Formula	Space group	System	Functional	Remark	E_form [eV]
Pd3AuTe8	C2/m	neutral Au-on-Pd antisite (site 2 of 2), 36-atom cell, from the pure elements	r2SCAN	doubtful: the cell, or its vacuum, may be too small for this result	0.80
SrW4O12	Im-3m	neutral W interstitial, 34-atom cell, from the pure elements	PBEsol	doubtful: the cell's symmetry or starting geometry may have kept it from a lower structure	5.42
Y₃RhGa₃Si₂	P31m	neutral Ga on the Y site (GaY), relative to the pure elements, supercell of 27 atoms	r2SCAN	-	2.69
PtPd₄Cu₃	Pmma	neutral Pd vacancy (VPd) (site 2 of 2), relative to the pure elements, supercell of 32 atoms	BEEF-vdW	doubtful: it includes the strain energy of another functional's geometry	0.96
Mg₅Sc₆Al	Cmmm	neutral H at an interstitial site (Hᵢ), relative to the pure elements, supercell of 36 atoms	PET-OMat-S (machine-learned potential)	-	-0.40
Zr₂Ta₂AlC₃	P3m1	neutral Al on the Ta site (AlTa) (site 4 of 4), relative to the pure elements, supercell of 48 atoms	OFR2	doubtful: it includes the strain energy of another functional's geometry	2.47
Cu5Ge	C2/m	neutral Cu vacancy (site 1 of 3), 36-atom cell, Cu-rich	BEEF-vdW	doubtful: it includes the strain energy of another functional's geometry	0.55
MgBe₂P₂	P3̄m1	neutral P vacancy (VP), relative to the pure elements, supercell of 45 atoms	LDA	-	3.66
Al2PAs	R-3m	neutral As-on-Al antisite (next to 6 As), 32-atom cell, from the pure elements	HSE06	doubtful: it includes the strain energy of another functional's geometry	1.01
Cu₄TiTe₄	I4̄2m	neutral Ti vacancy (VTi), relative to the pure elements, supercell of 36 atoms	r2SCAN+D3(BJ)	-	3.19
MgIn₂SnO₆	R3	neutral Mg on the Sn site (MgSn), relative to the pure elements, supercell of 40 atoms	PBEsol	-	2.35
ordered Ta₀.₆Nb₀.₄W	P2/m	neutral W on the Ta site (WTa) (next to 1 Nb, 3 Ta and 4 W), relative to the pure elements, supercell of 40 atoms	PBEsol	-	-0.15
Y₆AsSe₅	C2/m	neutral Se vacancy (VSe) (site 2 of 3), relative to the pure elements, supercell of 36 atoms	HSE06	doubtful: it includes the strain energy of another functional's geometry	4.25
Sc₃Zr	C2/m	neutral Zr vacancy (VZr), scandium-rich, 32 atoms/cell	HSE06	doubtful: it includes the strain energy of another functional's geometry	1.66
Zr₂PtGa₃	P6₃/mmc	neutral Zr vacancy (VZr), relative to the pure elements, supercell of 36 atoms	r2SCAN	-	1.99
Pb7S5SeTe	Imm2	neutral S vacancy (site 3 of 5), 28-atom cell, from the pure elements	SOGGA	doubtful: it includes the strain energy of another functional's geometry	2.06